wurtzite AlN (P63mc), N on Al's site, charge -2, spin 1, about Cs symmetry, nucleus: Al with 4 N at 1.88 to 1.90 Å, 5.41 Å from the atom with the most spin, mean of 2 alike by DFT-HSE06 (remark: the sign means little, as η is near 1) → quadrupole coupling eQVzz/h of ²⁷Al -2.55 MHz, field-gradient asymmetry η 0.97
otherwise H-passivated Si(001)-2×1 surface, reaction Cl* + H* → HCl(g) (recombinative desorption) at neighbouring atoms of two dimers in one row (Si-Cl and C-H), 2.36 nm² cell by transition-state theory on HSE06-D3(BJ)//r²SCAN+rVV10 (remark: r2SCAN+rVV10 missed its lab check on barriers; a higher saddle may lie on the way; a lower path may exist; other bonds change too; the products lie above the transition state; the saddle may be that of another motion; the surface rearranged as it relaxed) → log10 of the rate constant of crossing the barrier in s⁻¹ (400 °C) -10.2, log10 of the rate constant of crossing the barrier in s⁻¹ (600 °C) -4.3, log10 of the rate constant of crossing the barrier in s⁻¹ (800 °C) -0.6, log10 of the rate constant of crossing the barrier in s⁻¹ (1000 °C) 1.9
amorphous HfO$_{2}$ surface bearing 6.7 OH groups per nm², bis(cyclopentadienyl)dimethylhafnium adsorbed on a full inhibitor layer of acetylacetone (enol) (bound by Hacac + OH* → C5H7O2* + H2O; 3.3 per nm²), 1.19 nm² cell, gas at 10 Pa by transition-state theory on ωB97M-V//r²SCAN+rVV10 (remark: not checked against measurements; one patch of a glass that a learned potential made; with estimated vibrations) → log10 of the equilibrium fractional coverage by the intact molecule, ignoring reactions (250 °C) -7.5
CH$_{2}$NH adsorbed on C49 TiSi$_{2}$(021) with Si termination (a < c < b setting) by r²SCAN+rVV10//rev-vdW-DF2 (remark: the same calculation in rev-vdW-DF2 missed its lab check on binding energies; the surface itself rearranges) → harmonic free energy of adsorption at 10 Pa (200 °C) -0.76 eV, harmonic free energy of adsorption at 10 Pa (300 °C) -0.49 eV, harmonic free energy of adsorption at 10 Pa (400 °C) -0.22 eV
isolated neutral Zn–Te atom pair, lowest electronic state found, head-on collision, by centre-of-mass energy by scalar-relativistic ωB97M-V (remark: not checked against measurements) → distance of closest approach (at 1 eV) 1.951 Å, distance of closest approach (at 3 eV) 1.824 Å, distance of closest approach (at 10 eV) 1.612 Å, distance of closest approach (at 30 eV) 1.375 Å, distance of closest approach (at 100 eV) 1.108 Å, distance of closest approach (at 300 eV) 0.882 Å
bare Ru(0001) slab, surface Ru atom (bonded to 9 Ru, and to Cl and Al of the adsorbate; level with the adsorbate-free surface's top heavy atom) beside reacted AlCl3 (split into AlCl2 (on Ru) and Cl (on Ru)), coverage 0.99 per nm² by r²SCAN ΔSCF on r²SCAN+rVV10 geometries (remark: its lab check passed, but had no case like this; other products may be lower) → core-level Ru 3d5/2 binding energy (from the Fermi level, calibrated to one measured line) 279.79 eV, core-level Ru 3d5/2 binding-energy shift (relative to the substrate's own line) -0.20 eV, initial-state part of the Ru 3d5/2 shift (relative to the substrate's own line) -0.16 eV, final-state (screening) part of the Ru 3d5/2 shift (relative to the substrate's own line) -0.04 eV
amorphous SiO$_{2}$ bearing 4.1 OH groups per square nanometer, C atom (in C5H9N2, which has no bond to the surface; bonded to 3 H and N; one of 2 alike) of reacted 1,3-dimethylimidazol-2-ylidene (turned into C5H9N2 (with H from the slab, with no bond to the surface)), coverage 0.69 per nm² by r²SCAN ΔSCF on r²SCAN+rVV10 geometries (remark: its lab check passed, but had no case like this; one small patch, and a learned potential made the glass; the surface is metastable, as it has a lower form; other products may be lower) → core-level C 1s binding energy (from the vacuum level of the adsorbate-free surface, calibrated to one measured line) 292.22 eV
Cl_O in the Ru(0001)/a-Al$_{2}$O$_{3}$/Ru(0001) stack, 2.0 Å from the electrode's outer plane at interface 1, at a site bonded to 2 Al + 1 Ru, 10.5×10¹³ per cm² by DFT-r2SCAN (remark: one site in one model; the defect moves or rebonds away from this site) → number of Bader electrons that the electrode gains from the defect 0.69, length of the Cl atom's shortest bond, to Ru 2.47 Å, Bader charge of the Cl atom -0.54 e
beta-Ga2O3 (C2/m), As on O's site, charge +1, on the O site with 3 Ga at 1.84 to 1.94 Å, atom: As with 1 O at 1.94 Å and 3 Ga at 2.28 to 2.29 Å, part of the defect by DFT-r2SCAN → Bader charge of As (ground state) -0.01 e
SiFCH$_{3}$ on the Si-terminated (10$\bar{1}$2) surface of TaSi$_{2}$ by optB88-vdW//rev-vdW-DF2 (remark: the same calculation in rev-vdW-DF2 missed its lab check) → formation energy (against CH4(g), SiH4(g), HF(g) and H2(g)) -1.46 eV
rhombohedral La$_{3}$Pt$_{4}$ (R$\bar{3}$) by DFT-r2SCAN → lattice constant a (hexagonal axes) 13.946 Å, lattice constant c (hexagonal axes) 5.821 Å
aqueous cleavage of the Si-B bond of Si(OH)3-BH3⁻ (a cluster model of boron-doped silicon) by OH⁻, 3 further explicit waters, etchant at 1 mol/L, dissociative path by ωB97M-V/C-PCM//B3LYP-D4 (remark: this method missed its lab check; the change with temperature is unreliable; continuum solvation is poor at so high a charge) → log10 of the Eyring rate per bond in s⁻¹ (80 °C, 1 mol/L of etchant) -9.3
asymmetric high-angle grain boundary in bcc Mo, Σ33 ($\bar{2}$ $\bar{1}$3 5)/($\bar{3}$ $\bar{3}$ 2), 33.6°, with interstitial C impurity, site ranked 16 of 76 from the most stable by a learned potential, 0.72 solute atoms per nm² by DFT-r2SCAN → shortest C-Mo distance 2.10 Å, Bader charge of the C solute -1.51 e, Voronoi volume of the C solute 10.2 Å³
amorphous InGaZnO$_{4}$ bearing 6.9 OH groups per square nanometer, Cl atom (bonded to Al, and to Zn of the surface; accepting an H bond from O) of intact adsorbed AlMe2Cl, coverage 0.86 per nm² by PBEsol ΔSCF on r²SCAN+rVV10 geometries (remark: not checked against measurements; one small patch, and a learned potential made the glass; the surface is metastable, as it has a lower form; a bond of the surface opens) → core-level Cl 2p3/2 binding-energy shift (relative to Cl bonded to Al in gaseous AlMe2Cl) -1.31 eV
one excess Li atom in hydrogenated a-SiN at 20 at.% H, charge +1, mean over cells' lowest sites by DFT-r2SCAN (remark: this method missed its lab check; the glass is a bond-switching model) → distance from Li to its nearest atom 1.97 Å
cubic aluminum (Fm$\bar{3}$m), substitutional-interstitial Cu-O pair (Cu on the Al site), 108-site supercell, 4.43 Å apart, sharing 1 host neighbour, O beside 4 Al by DFT-r2SCAN (remark: not checked against measurements; may not be converged with the k-mesh) → binding energy (positive if they attract) 0.013 eV
chlorine-terminated Si(001)-2×1 surface with SB steps in the rebonded configuration, reaction H2(g) + Cl* → H* + HCl(g) (exchange with a surface group; the two bonds swap partners) at a surface Si atom that is rebonded to a step, 4.73 nm² cell by rev-vdW-DF2//r²SCAN+rVV10 (remark: not checked against measurements; includes a rearrangement after desorption) → overall barrier (largest rise from any state to a later one, desorption included) 1.92 eV
gas-phase reaction SiCl → Si + Cl by a collision-limit estimate on CCSD(T)//PBE0-D3(BJ) (remark: not checked against measurements) → log10 of an upper bound on the high-pressure rate constant in s⁻¹ (200 °C) -30.7, log10 of an upper bound on the high-pressure rate constant in s⁻¹ (300 °C) -22.7, log10 of an upper bound on the high-pressure rate constant in s⁻¹ (400 °C) -17.1
isolated neutral Rh–Pd atom pair, lowest electronic state found, spin-unrestricted by scalar-relativistic LDA (remark: unlike r2SCAN's) → net number of unpaired spins (0.7 Å apart) 3, net number of unpaired spins (0.8 Å apart) 3
perovskite LaScO3, (001) film at -2% biaxial strain, space group P21/m by DFT-PBEsol (remark: not checked against measurements) → lowest zone-center optical phonon (20-atom cell, no LO-TO splitting) 91 cm-1, highest zone-center optical phonon (20-atom cell, no LO-TO splitting) 688 cm-1
breaking of the In-As bond in a cluster model of InAs, In(OH)$_{2}$(H$_{2}$O)-AsH$_{2}$, on reaction with OH⁻ in the aqueous phase, 3 further explicit waters, etchant at 1 mol/L, hydrolysis by ωB97M-V/SMD//B3LYP-D4 (remark: this method missed its lab check; the change with temperature is unreliable; the metal has fewer neighbors than in many solids, so may react far more easily than its film; the metal may hold too few waters; ωB97M-V's barriers on metals are below measured ones) → Gibbs energy barrier at 80 °C (largest rise from the reactants or any minimum reached first) 110.9 kJ/mol, log10 of the Eyring rate per bond in s⁻¹ (80 °C, 1 mol/L of etchant) -3.5
SiOCN glass (H atomic fraction 11%, model stoichiometry Si$_{40}$O$_{40}$N$_{18}$C$_{10}$H$_{14}$), one Cl2 molecule by r²SCAN+rVV10 (remark: not checked against measurements; the glass is a bond-switching model; for the intact gas, which may also react with the glass; may be too low, as a cell with no path isn't counted) → barrier to permeation (highest point of the easiest path through the glass, relative to the free gas, median over 2 cells) 0.41 eV, barrier to permeation with zero-point energy (highest point of the easiest path through the glass, relative to the free gas, median over 2 cells) 0.44 eV, barrier to diffusion (highest point of the easiest path through the glass, relative to the lowest site, median over 2 cells) 0.97 eV, barrier to diffusion with zero-point energy (highest point of the easiest path through the glass, relative to the lowest site, median over 2 cells) 0.98 eV
gas-phase dissociative ionization e⁻ + As(vinyl) → As⁺ + C2H3 + 2 e⁻ by PBE0-D3(BJ)//ωB97X-D3(BJ) (remark: not checked against measurements; an atom's spin-orbit lowering may be too small) → thermochemical threshold energy at 0 K 12.74 eV
α-alumina, chlorine-vacancy pair (Cl$_{O}$–Vac$_{O}$), charge 0, spin 1/2, about C1 symmetry, nucleus: Al with 2 O at 1.85 to 1.93 Å and 1 Cl at 2.27 Å, with the most spin by DD-PBE0 on HSE06 geometries (remark: the isotropic part lacks core polarization) → isotropic ²⁷Al hyperfine coupling a 20.6 MHz, axial ²⁷Al hyperfine coupling b (A∥ = a + 2b) 43.3 MHz
gaseous Al(N(CH3)2)I2, 10 Pa in 100 Pa of N2 by unimolecular rate theory on PBE0-D3(BJ) (remark: the same calculation in ωB97M-V missed its lab check on main-group rates) → log10 of the total one-step unimolecular decomposition rate in s⁻¹ (100 °C) -9.1, log10 of the total one-step unimolecular decomposition rate in s⁻¹ (200 °C) -4.3, log10 of the total one-step unimolecular decomposition rate in s⁻¹ (300 °C) -1.2, log10 of the total one-step unimolecular decomposition rate in s⁻¹ (400 °C) 1.0, temperature at which the total one-step unimolecular decomposition rate reaches 0.01 s⁻¹ 270 °C
neutral loss of CF$_{3}$ on electron ionization of gaseous Se(CF$_{3}$)$_{2}$ (products: Se(CF$_{3}$)⁺ + CF$_{3}$ + 2 e⁻) by B2GP-PLYP-D3(BJ)//ωB97X-D3(BJ) (remark: not checked against measurements) → thermochemical threshold energy at 0 K 12.51 eV
A15 Mo$_{3}$Ge by RPBE (remark: not checked against measurements) → ballistic conductance per area (across the (001) plane) 0.798 ×10¹⁵ S/m², ballistic conductance per area (across the (110) plane) 0.764 ×10¹⁵ S/m², ballistic conductance per area (across the (111) plane) 0.765 ×10¹⁵ S/m², ballistic conductance per area (mean over all planes) 0.777 ×10¹⁵ S/m²
the gas-phase abstraction CoCl2 + H → CoCl + HCl by ωB97X-D3(BJ) → activation entropy at 298 K and 1 bar (from separated reactants, triplet path) -90.3 J/(mol K), zero-point contribution to the activation enthalpy (from separated reactants, triplet path) 10.5 kJ/mol
Cu$_{2}$O(100) with a bridging OH density of 5.6 nm⁻², as a model of the native oxide on Cu, full inhibitor layer of butylphosphonic acid (bound by BuPO3H2 + OH* → PC4H10O3* + H2O), 1.43 nm² cell, 5.6 molecules per nm² by r²SCAN+rVV10 → mean length of the O-Cu bonds to the surface 1.93 Å, mean Bader charge of a molecule's largest adsorbed fragment -0.70 e, change in the cell's dipole moment from the uninhibited surface (positive if its positive end points outward) 0.35 e Å
Al_Ru defect in an MIM stack of amorphous SiO$_{2}$ between Ru(0001) electrodes with an excess of 1.1 O/nm², in the electrode's outer plane at interface 1, at a site bonded to 1 O + 9 Ru, 10.5×10¹³ per cm² by DFT-HSE06 (remark: one site in one model; run without spin) → Bader charge of the Al atom 1.87 e
a-In–Ga–Zn–O with cation ratio In:Ga:Zn = 1:3:6, O atom (bonded to 1 In, 1 Ga and 2 Zn; 2.89 Å from the defect) at interstitial H (charge +1; as a hydroxyl; nearest metals Zn at 2.5 Å, Zn at 2.5 Å, In at 2.7 Å, Ga at 2.9 Å and Zn at 3.0 Å) by HSE06 on r²SCAN geometries (remark: such values missed their lab check; a learned potential made the glass; the structure isn't a minimum in HSE06) → quadrupole coupling C_Q of ¹⁷O 3.03 MHz
tetragonal copper dialuminide (I4/mcm), randomly distributed Cu_Al substitutional defects, 11.9 per 100 lattice sites, or 18% of the Al sites by LDA on PBEsol geometries (remark: the lattice partly rebuilt itself on relaxing; a cell changed shape, which a film might not allow) → density of states at the Fermi level 0.33 states/(eV atom)